Calculated properties

reaction of Pt(acac)2 with SiH2I2 in the gas phase to give Pt(acac)I and SiH2IOC(CH3)(CHC(CH3)(O)), acac: acetylacetonate by transition-state theory with Eckart tunneling on ωB97M-V//ωB97X-D3(BJ) (remark: not checked against measurements; a lower saddle may exist; the pair may be trapped as a complex) -> log₁₀[k∞(100 °C)/(cm³ molec⁻¹ s⁻¹)] -30.1, log₁₀[k∞(200 °C)/(cm³ molec⁻¹ s⁻¹)] -27.0, log₁₀[k∞(300 °C)/(cm³ molec⁻¹ s⁻¹)] -24.9, log₁₀[k∞(400 °C)/(cm³ molec⁻¹ s⁻¹)] -23.4
the gas-phase abstraction MoH2(EtCp)2 + CH3 → MoH2(cyclo[C(CHCH3)CHCHCHCH])(EtCp) + CH4 by transition-state theory with Eckart tunneling on PBE0-D3(BJ)//ωB97X-D3(BJ) (remark: not checked against measurements) -> log₁₀[k∞(100 °C)/(cm³ molec⁻¹ s⁻¹)] -16.1, log₁₀[k∞(200 °C)/(cm³ molec⁻¹ s⁻¹)] -15.6, log₁₀[k∞(300 °C)/(cm³ molec⁻¹ s⁻¹)] -15.2, log₁₀[k∞(400 °C)/(cm³ molec⁻¹ s⁻¹)] -14.9
reaction of Co(acac)2 with SiH2Cl2 in the gas phase to give Co(acac)Cl and SiH2ClOC(CH3)(CHC(CH3)(O)), acac: acetylacetonate by transition-state theory with Eckart tunneling on PBE0-D3(BJ)//ωB97X-D3(BJ) (remark: not checked against measurements) -> log₁₀[k∞(100 °C)/(cm³ molec⁻¹ s⁻¹)] -19.7, log₁₀[k∞(200 °C)/(cm³ molec⁻¹ s⁻¹)] -18.8, log₁₀[k∞(300 °C)/(cm³ molec⁻¹ s⁻¹)] -18.2, log₁₀[k∞(400 °C)/(cm³ molec⁻¹ s⁻¹)] -17.8
the gas-phase reaction Ru(C2H5)Cp(CO)2 + SiH3OH → Ru(OSiH3)Cp(CO)2 + C2H6, second reactant: a molecular model of a lone silanol, in its smallest model; surface modeled: silica by transition-state theory with Eckart tunneling on PBE0-D3(BJ)//ωB97X-D3(BJ) (remark: not checked against measurements) -> log₁₀[k∞(100 °C)/(cm³ molec⁻¹ s⁻¹)] -36.5, log₁₀[k∞(200 °C)/(cm³ molec⁻¹ s⁻¹)] -32.0, log₁₀[k∞(300 °C)/(cm³ molec⁻¹ s⁻¹)] -29.0, log₁₀[k∞(400 °C)/(cm³ molec⁻¹ s⁻¹)] -26.9
gas-phase abstraction Ti(CH3)2Cp2 + CH3 → Ti(CH2)(CH3)Cp2 + CH4 by transition-state theory with Eckart tunneling on r2SCAN-D4//ωB97X-D3(BJ) (remark: not checked against measurements) -> log₁₀[k∞(100 °C)/(cm³ molec⁻¹ s⁻¹)] -15.9, log₁₀[k∞(200 °C)/(cm³ molec⁻¹ s⁻¹)] -15.4, log₁₀[k∞(300 °C)/(cm³ molec⁻¹ s⁻¹)] -15.0, log₁₀[k∞(400 °C)/(cm³ molec⁻¹ s⁻¹)] -14.7
reaction of Ta(CH3)3Cl2 with CH3OH to form Ta(CH3O)(CH3)3Cl and HCl in the gas phase by transition-state theory with Eckart tunneling on CCSD(T)//ωB97X-D3(BJ) (remark: the same calculation in ωB97M-V missed its lab check on rates; its basis overbinds saddles with such heavy atoms, so the barrier is probably too low) -> log₁₀[k∞(100 °C)/(cm³ molec⁻¹ s⁻¹)] -16.9, log₁₀[k∞(200 °C)/(cm³ molec⁻¹ s⁻¹)] -16.3, log₁₀[k∞(300 °C)/(cm³ molec⁻¹ s⁻¹)] -15.8, log₁₀[k∞(400 °C)/(cm³ molec⁻¹ s⁻¹)] -15.4
gas-phase oxidative addition WCp2 + HCl → WHCp2Cl by transition-state theory with Eckart tunneling on PBE0-D3(BJ)//ωB97X-D3(BJ) (remark: the same calculation in ωB97M-V missed its lab check on rates; needs a change of spin, so may be far slower; overstated, as the saddle lies below the reactants; may be far slower at low pressure; strong spin-orbit coupling is left out) -> log10 k_HPL (triplet pathway, T = 100 °C, k in cm³/molecule/s) -9.8, log10 k_HPL (triplet pathway, T = 200 °C, k in cm³/molecule/s) -10.3, log10 k_HPL (triplet pathway, T = 300 °C, k in cm³/molecule/s) -10.7, log10 k_HPL (triplet pathway, T = 400 °C, k in cm³/molecule/s) -10.9
protonolysis channel of the gas-phase VCl4 + CH3CH(CH3)OH reaction leading to V(CH3CH(CH3)O)Cl3 + HCl by transition-state theory with Eckart tunneling on r2SCAN-D4//ωB97X-D3(BJ) (remark: the same calculation in ωB97M-V missed its lab check on rates) -> log₁₀[k∞(100 °C)/(cm³ molec⁻¹ s⁻¹)] -14.5, log₁₀[k∞(200 °C)/(cm³ molec⁻¹ s⁻¹)] -14.6, log₁₀[k∞(300 °C)/(cm³ molec⁻¹ s⁻¹)] -14.6, log₁₀[k∞(400 °C)/(cm³ molec⁻¹ s⁻¹)] -14.5
the gas-phase ligand exchange Ta(C2H5)(CH3)3Cl + Zn(C2H5)2 → Ta(C2H5)2(CH3)3 + Zn(C2H5)Cl by transition-state theory with Eckart tunneling on r2SCAN-D4//ωB97X-D3(BJ) (remark: not checked against measurements) -> log₁₀[k∞(100 °C)/(cm³ molec⁻¹ s⁻¹)] -23.3, log₁₀[k∞(200 °C)/(cm³ molec⁻¹ s⁻¹)] -22.3, log₁₀[k∞(300 °C)/(cm³ molec⁻¹ s⁻¹)] -21.6, log₁₀[k∞(400 °C)/(cm³ molec⁻¹ s⁻¹)] -21.0
Ir(acac)(cod)(g) + H2O2(g) → Ir(OOH)(cod)(g) + Hacac(g), Hacac: acetylacetone (enol), acac: acetylacetonate, cod: 1,5-cyclooctadiene by transition-state theory with Eckart tunneling on r2SCAN-D4//ωB97X-D3(BJ) (remark: the same calculation in ωB97M-V missed its lab check on rates; in ωB97M-V at 300 °C it's limited by the products' separation, so only an upper bound; a species has a lower, rearranged form; a species is a high-lying singlet, not what would really form) -> log₁₀[k∞(100 °C)/(cm³ molec⁻¹ s⁻¹)] -22.0, log₁₀[k∞(200 °C)/(cm³ molec⁻¹ s⁻¹)] -19.0, log₁₀[k∞(300 °C)/(cm³ molec⁻¹ s⁻¹)] -17.6, log₁₀[k∞(400 °C)/(cm³ molec⁻¹ s⁻¹)] -17.1
the gas-phase abstraction HfCl4 + GeH3 → HfCl3 + GeH3Cl by transition-state theory with Eckart tunneling on ωB97M-V//ωB97X-D3(BJ) (remark: not checked against measurements; a lower saddle may exist; strong spin-orbit coupling is left out) -> log₁₀[k∞(100 °C)/(cm³ molec⁻¹ s⁻¹)] -22.6, log₁₀[k∞(200 °C)/(cm³ molec⁻¹ s⁻¹)] -20.6, log₁₀[k∞(300 °C)/(cm³ molec⁻¹ s⁻¹)] -19.3, log₁₀[k∞(400 °C)/(cm³ molec⁻¹ s⁻¹)] -18.3
gas-phase protolysis ScCp2Cl + HCl → ScCpCl2 + CpH by transition-state theory with Eckart tunneling on ωB97M-V//ωB97X-D3(BJ) (remark: this method missed its lab check on rates) -> log₁₀[k∞(100 °C)/(cm³ molec⁻¹ s⁻¹)] -16.1, log₁₀[k∞(200 °C)/(cm³ molec⁻¹ s⁻¹)] -15.6, log₁₀[k∞(300 °C)/(cm³ molec⁻¹ s⁻¹)] -15.3, log₁₀[k∞(400 °C)/(cm³ molec⁻¹ s⁻¹)] -15.0